Computed values

A neutral native magnesium interstitial in Mg3ZnAl3Ge2 (P31m) (calculated in a cell of 27 atoms) was studied in LDA, where its average DOS within approximately ±0.4 eV of the Fermi level equals 0.341 states/eV per atom.
In substituting for S (site 3 of 3) in HfS3 (P21/m) (1 in 24) was studied in LDA (remark: doubtful), where its net spin magnetic moment per cell equals 0.306 μB and its largest on-site spin moment equals 0.052 μB.
Strontium substituting for hafnium in scheelite-type hafnium germanate (1 out of 4) was studied in MS1, where its net spin magnetic moment per cell equals 2 μB and its largest on-site spin moment equals 0.275 μB.
Within LDA, a (110) film of HfAl (thickness of about 12 Å, with substitution of the outermost Hf by Ta) is found to have a vacuum work function of 4.12 eV.
A neutral copper-on-tin antisite defect in Ag2CuSn (P4/mmm) (relative to the pure elements, supercell of 32 atoms) was studied in r²SCAN (remark: doubtful), where its formation energy equals 0.16 eV.
Within HSE06, a (001)-oriented LiUN2 surface (I4_1/amd) (11.0 Å thick film) (remark: doubtful) is found to have a calculated E_g of 1.59 eV.
Within WC, a (001)-oriented Ca2BN2F surface (Pnma) (5.0 Å thick film) is found to have an electron affinity χ of 1.88 eV.
Within r²SCAN+rVV10, ruthenium substituting for cobalt (site 1 of 5) in Fe3Co5 (P4mm) (1 out of 20) is found to have an average DOS within approximately ±0.4 eV of the Fermi level of 0.655 states/eV per atom, a spin polarization near the Fermi level of -57.54 %, a net spin magnetic moment per cell of 71.12 μB and a largest on-site spin moment of 3.033 μB.